Computed values

* Sr2Fe(CN)2 (space group Ibam, no. 72): r2SCAN average Bader volume of Sr 17.2 Å³, average Bader volume of Fe 12.8 Å³, average Bader volume of C 10.6 Å³, average Bader volume of N 15.7 Å³
* TlPuO2(CO3) (space group P63/mmc, no. 194): r2SCAN energy above the ground-state hull 0.0 meV per atom, cohesion energy 5.56 eV/atom, density 7.48 g/cm³, formation energy per atom including spin-orbit coupling -2.154 eV/atom
* LaAuSi (space group P63/mmc): r2SCAN (remark: metallic, and in good metals electrons carry most of the heat) B/G ratio 2.05, longitudinal wave velocity 4.26 km/s, vt 2.32 km/s, mean sound velocity vm 2.58 km/s, TD 269 K, minimum phonon thermal conductivity 0.60 W/m·K
* Zr2IrAl8 (space group P4/mmm): r2SCAN G 76.2 GPa, tensile modulus 188 GPa, Poisson ratio 0.24, density 5.23 g/cm³, hydrostatic bulk modulus 120 GPa, universal elastic anisotropy index 0.05
* NpCu2Ge2 (space group I4/mmm, no. 139): r2SCAN N_6d(EF) of Np in states/(eV·Np atom) 0.32, N_5f(EF) of Np in states/(eV·Np atom) 0.31, N_3d(EF) of Cu in states/(eV·Cu atom) 0.070, N_4s(EF) of Ge in states/(eV·Ge atom) 0.016, N_4p(EF) of Ge in states/(eV·Ge atom) 0.20
* Cs2RbPuCl6 (space group P21/c, no. 14): r2SCAN+U E_f -2.4 eV/atom
* cesium dodecachlorododecaborate (space group Fm-3, no. 202): r2SCAN+rVV10 average Bader volume of Cs 39.9 Å³, average Bader volume of B 5.7 Å³, average Bader volume of Cl 32.0 Å³
* HfTiNb (space group P-3m1, no. 164): r2SCAN net magnetic moment μ 0.0 μB per atom
* Pd5Pt5Cu2 (space group C2/m, no. 12): r2SCAN Re(ε) at 633 nm -20, imaginary part of the dielectric function at 633 nm 21
* Ti(HPO3)2 (space group P-3, no. 147): r2SCAN+U+rVV10 mh* (ab plane) 5.8 m_0, c-axis hole effective mass 4.0 m_0
* BaAlNpO6 (space group P312, no. 149): r2SCAN shifted to the HSE06 gap direct-transition absorption onset at α = 1 × 10⁴ cm⁻¹ 3.01 eV, theoretical absorption onset energy minus bandgap 0.14 eV, direct-transition absorption onset at α = 10 × 10⁴ cm⁻¹ 3.86 eV, direct optical absorption coefficient α at λ = 589 nm 0.00 per μm, photovoltaic efficiency limit of a 0.5 μm film from direct optical transitions 3.5 %
* KLiPbSe2 (space group C2/m, no. 12): HSE06 theoretical minimum vertical gap between the valence and conduction bands 2.15 eV, theoretical band gap with SOC 1.88 eV, theoretical smallest direct gap including spin–orbit coupling (SOC) 1.96 eV